First-principles data

When a free-standing (-111) film of 6 cation layers cut from monoclinic (P21/c) Hf0.5Zr0.5O2 (Hf and Zr in alternate planes, with 2 H2O taken up on each face, doped with 1 Si for Hf per 44 Å² cell, dopants in the second cation layer at the face with the higher vacuum level before doping) is calculated with PBEsol on r²SCAN+rVV10 geometries (remark: the same calculation in r2SCAN+rVV10 missed its lab check), the segregation energy, E(Si at this site) − E(Si at slab center) is -0.352 eV per Si. We ran LDA on r²SCAN+rVV10 geometries on a vacuum-separated HfO$_{2}$ (111) slab containing 6 cation planes and constructed from the non-centrosymmetric orthorhombic structure (space group Pca2_1) (polar axis along c, 1×2 supercell (90 Å²) with 2 OH⁻ adsorbed on the positive surface and 2 H⁺ on the negative, 1 Si substituting for Hf in the positive surface's outermost cation layer) (remark: the same calculation in r2SCAN+rVV10 missed its lab check) and found that its segregation energy, E(Si at this site) − E(Si at slab center) is -1.600 eV per Si.